Computed values

With DFT-HSE06, we obtain for InAlO2 in P63/mmc (remark: doubtful: it includes the strain energy of another functional's geometry) an enthalpy of formation of -2.26 eV per atom.
With DFT-PBEsol, we obtain for SnZr4C2As in P-6m2, #187 an enthalpy of formation of -0.99 eV per atom.
Calculations on As4Se3SBr4 in Cm with SCAN (remark: doubtful: it includes the strain energy of another functional's geometry) yield an enthalpy of formation of -0.37 eV per atom.
With rVV10, we obtain for Ti4CSb2P in P-3m1, #164 an enthalpy of formation of -0.66 eV per atom.
With SevenNet-l3i5 (machine-learned potential), we obtain for La3LuAg4O4 in I4mm an enthalpy of formation of -1.93 eV per atom.
Calculations on ordered W0.5Mo0.5Al in Cmmm, #65 with PET-OMAD-S (machine-learned potential) yield an enthalpy of formation of 0.02 eV per atom.
With PET-OMat-S+D3(BJ) (machine-learned potential), we obtain for ordered In0.2Ga0.8P in I-4m2, #119 an enthalpy of formation of -0.35 eV per atom.
Calculations on ordered Ag2GeTe0.5S2.5 in Cm, #8 with DFT-r2SCAN yield an enthalpy of formation of -0.26 eV per atom.
With PET-MAD-S 1.6 (machine-learned potential), we obtain for ordered Ba0.5Ca0.5Te in R3m, #160 an enthalpy of formation of -1.98 eV per atom.
Calculations on CsAg2Bi in Pmmn with r2SCAN+rVV10 (remark: doubtful: it includes the strain energy of another functional's geometry) yield an enthalpy of formation of -0.18 eV per atom.
With SCAN+rVV10, we obtain for HfWS2Se2 in R3m, #160 an enthalpy of formation of -0.99 eV per atom.
With DFT (LDA), we obtain for InP in I4/m, #87 (remark: doubtful: it includes the strain energy of another functional's geometry) an enthalpy of formation of 0.15 eV per atom. As measured, InP (F-43m) has a formation enthalpy of -88.7 kJ/mol (298 K).